Simulation summary

| Crystal | Case | Method | Remark | Ti 2p3/2 binding energy shift relative to the substrate peak [eV] | ΔBE_initial(Ti 2p3/2) vs. substrate peak [eV] |
|---|---|---|---|---|---|
| hydroxylated anatase TiO2(001), with 4.7 terminal OH per nm² | surface Ti atom (bonded to 6 O; 1.5 Å below the adsorbate-free surface's top heavy atom) beside the adsorbed product of the step O-H* + MoO2Cl2 → O-MoO2Cl* + HCl, coverage 0.78 per nm² | r²SCAN ΔSCF on r²SCAN+rVV10 geometries | its lab check passed, but had no case like this; the real surface's full reconstruction is left out; the product may have lower forms; less sure for a transition metal in a compound | -0.01 | -0.12 |